First-principles data

monoclinic ordered Pb2Sn0.5Ge0.5Br6 in C2/m by DFT (LDA) -> hole mass (harmonic mean over directions) 1.786 m_e
orthorhombic CdPb2S3 in Imm2 by DFT-r2SCAN -> hole mass (harmonic mean over directions) 0.563 m_e
tetragonal AgBO2 in I-42d by TASK (remark: doubtful) -> hole mass (harmonic mean over directions) 2.291 m_e
tetragonal AtLaO in P4/nmm by mTASK -> hole mass (harmonic mean over directions) 0.684 m_e
tetragonal CuLi2TaTe4 in P-42m by DFT-r2SCAN (remark: doubtful) -> hole mass (harmonic mean over directions) 1.065 m_e
AgCl6Cs2Fe double perovskite by EV93 (remark: not the ground state; doubtful) -> hole mass (harmonic mean over directions) 0.768 m_e
CsKSiH6 in F-43m by DFT-r2SCAN -> hole mass (harmonic mean over directions) 1.674 m_e
MgCdSSe in Cm by DFT-PBEsol -> hole mass (harmonic mean over directions) 0.426 m_e
triclinic Cs2H2S4Th in P-1 by DFT-PBEsol -> hole mass (harmonic mean over directions) 1.007 m_e, shear modulus (Hill average) 10.09 GPa, Young's modulus (Hill average) 26.22 GPa, Poisson's ratio (Hill average) 0.299, longitudinal speed of sound in a polycrystal 2.897 km/s
monoclinic F6FeY in C2/m by HISS (remark: doubtful) -> hole mass (harmonic mean over directions) 3.355 m_e
rhombohedral CdPb2S5Sn2 in R-3m by DFT-r2SCAN -> hole mass (harmonic mean over directions) 0.222 m_e
PuBr3-type Br3Nd, freestanding sheet, 2 layers by HSE06+D3(BJ) -> hole mass (harmonic mean over directions) 0.557 m_e, largest spin moment on one atom 2.850 μB
KCuS in Pnma by DFT-r2SCAN (remark: doubtful) -> hole mass (harmonic mean over directions) 0.979 m_e
BaHfAsPO8 in Cm by mBEEF (remark: doubtful) -> hole mass (harmonic mean over directions) 4.363 m_e
monoclinic HgMgTe3Zn in Cm by DFT-r2SCAN -> hole mass (harmonic mean over directions) 0.250 m_e
orthorhombic HfO8SiSn2 in Immm by DFT-HSE06 -> hole mass (harmonic mean over directions) 1.600 m_e
orthorhombic BaBr5PSr3 in Imm2 by DFT-r2SCAN -> hole mass (harmonic mean over directions) 0.984 m_e
monoclinic ordered Rb0.4Na0.6Br in C2/m by r2SCAN+D3(BJ)-ATM -> hole mass (harmonic mean over directions) 1.344 m_e
rhombohedral ordered Ba0.25Ca0.75Zr0.5Ti0.5O3 in R3m by LAK -> hole mass (harmonic mean over directions) 1.484 m_e
rhombohedral ordered InTe0.5S0.5 in R3m, freestanding sheet, 2 layers by rVV10 -> hole mass (harmonic mean over directions) 0.251 m_e
Mg2Pb3Se3Te2 in Imm2 by DFT-PBEsol (remark: doubtful) -> hole mass (harmonic mean over directions) 0.391 m_e
orthorhombic ordered SrCaSi0.5Ge0.5 in Imma by optPBE-vdW -> hole mass (harmonic mean over directions) 0.340 m_e, shear modulus (Hill average) 19.56 GPa, Young's modulus (Hill average) 48.97 GPa, highest zone-centre vibration of the computed cell 245.9 cm⁻¹, energy of mixing from SrCaGe and SrCaSi in the P4/nmm structure 0.176 meV/atom, Poisson's ratio (Hill average) 0.251
monoclinic ordered Au2MgSi0.5Ge0.5S3Se in Cm by DFT-PBEsol (remark: doubtful: it relaxed to a cell whose proportions differ from the given one's by over 8%) -> hole mass (harmonic mean over directions) 0.489 m_e, energy of mixing from Au2MgSiS3Se and Au2MgGeS3Se in the Cm structure 0.620 meV/atom
Sn3S5Se in P31m by DFT (LDA) -> hole mass (harmonic mean over directions) 0.512 m_e